Crystal	Symmetry	Case	Functional	Remark	Result
LaAg₈Te₆	R3̄, rhombohedral	In_Ag (7-fold site), 1 in 16	mBEEF	-	density of electronic states g(E) within roughly 0.4 eV on either side of the Fermi level 0.154 states/eV per atom
VMo₄Ge₃	I4/mcm, tetragonal	-	PET-MAD-S 1.6 (machine-learned potential)	without LO-TO splitting	top zone-centre optical mode 337 1/cm
bismuth oxyselenide (100)	C2/c, monoclinic	4.1 Å film	HSE	-	γ_surf 0.13 J m-2
In₃Ga₅Se₆S₂	P3m1, trigonal	-	GW (G₀W₀@r²SCAN)	-	computed widest DOS gap near the Fermi level E_F 1.601 eV; computed ε(lowest unoccupied) − ε(highest occupied) 1.601 eV